{"compound": "Mo3Ni", "space_group": "Pm-3n, cubic", "system": "keeping the Ta3Ni lattice", "method": "PET-OMat-S (machine-learned potential)", "lowest optical phonon at the zone centre (negative if imaginary) [cm⁻¹]": 78.84}
{"compound": "Ag5InF8", "space_group": "I-4, tetragonal", "method": "vdW-DF2", "calculated smallest direct gap [eV]": 0.326}
{"compound": "BaMgS2O8", "space_group": "P-3m1, trigonal", "method": "GGA-PBEsol", "shear modulus (Hill average) [GPa]": 37.95, "Young's modulus (Hill average) [GPa]": 96.06, "elastic constant C11 [GPa]": 142.0, "elastic constant C12 [GPa]": 60.34, "elastic constant C13 [GPa]": 37.43}
{"compound": "CrRh4", "space_group": "I4/m, tetragonal", "method": "r²SCAN", "density of states within about 0.2 eV of the Fermi level [states/eV per atom]": 0.950, "spin polarisation near the Fermi level [%]": 24.54, "largest spin moment on one atom [μB]": 2.852}
{"compound": "MgZrIrAl", "space_group": "F-43m, cubic", "method": "GGA-PBEsol", "volume [Å³/atom]": 16.3}
{"compound": "ZnH2CdO2Cl2", "space_group": "P3m1", "method": "GGA-PBEsol", "elastic Debye temperature [K]": 228.1}
{"compound": "Ba4SrTe5", "space_group": "R-3m", "system": "+3.6% uniaxial strain along [0001], other dimensions held", "method": "rev-vdW-DF2", "calculated smallest direct gap [eV]": 2.048}
{"compound": "ZrTa2Al4", "space_group": "I4/mmm", "method": "GGA-PBEsol", "remark": "doubtful: the average over energy may be far from the value at the Fermi level itself, and can even change the other way", "density of states within about 0.2 eV of the Fermi level [states/eV per atom]": 0.321}
{"compound": "In5GaAs2Sb4", "space_group": "P3m1, trigonal", "method": "SG4", "elastic constant C44 [GPa]": 18.25, "Poisson's ratio (Hill average)": 0.300, "Vickers hardness (empirical estimate) [GPa]": 3.270, "longitudinal speed of sound in a polycrystal [km/s]": 3.670, "transverse speed of sound in a polycrystal [km/s]": 1.960, "elastic Debye temperature [K]": 206.5}
{"compound": "Pd7PtIn4", "space_group": "P-1", "method": "r²SCAN", "density of states within about 0.4 eV of the Fermi level [states/eV per atom]": 0.319, "highest zone-centre vibration of the computed cell [cm⁻¹]": 192.7, "energy of mixing from Pd2In and Pt2In in the C2/m structure [meV/atom]": 0.449}
{"compound": "ordered Ge0.5Si0.5C", "space_group": "P-4m2, tetragonal", "system": "at 4 GPa", "method": "r²SCAN", "remark": "without LO-TO splitting", "top optical phonon [cm-1]": 813}
{"compound": "BaCu2P2", "space_group": "P4/nmm, tetragonal", "method": "HSE", "density of states within about 0.2 eV of the Fermi level [states/eV per atom]": 0.318, "shear modulus (Hill average) [GPa]": 45.38, "Young's modulus (Hill average) [GPa]": 114.2, "elastic constant C11 [GPa]": 125.0, "elastic constant C12 [GPa]": 63.13, "elastic constant C13 [GPa]": 54.56}